Calculated properties

PtCu in #123 by GGA-PBEsol (remark: doubtful: the cell and its end members may not have kept one structure) → alloy formation energy referenced to the Fm-3m phases of platinum and copper -115.2 meV per atom